First-principles data

When lanthanum bismuth oxide (LaBiO<sub>4</sub>) [C2/c] is calculated with MACE-MPA-0 (machine-learned potential), the formation enthalpy is -2.16 eV/atom. When Nb2WMo [P4/mmm] is calculated with hybrid DFT (HSE06) (remark: doubtful: it includes the strain energy of another functional's geometry), the formation enthalpy is -0.09 eV/atom.